[r2SCAN] LiCaZn (#12): net moment = 0.00 μB/atom
[r2SCAN] La₁₁Ir₄In₉ (#65): net moment = 0.00 μB/atom
[r2SCAN] Cu₂CdO₄ (#88): net moment = 0.00 μB/atom
[HSE06] Sr₂LuBiO₆ (#14): net moment = 0.00 μB/atom
[r2SCAN] Na4Mn5O12 (C2) (remark: the magnetic order is undecided): net moment = 0.14 μB/atom
[r2SCAN] Ho₅NiPb₃ (#193) (remark: 4f moments left out): net moment = 0.00 μB/atom
[r2SCAN] YAlGe (Cmcm): net moment = 0.00 μB/atom
[r2SCAN] In₃PS₃ (#36): net moment = 0.00 μB/atom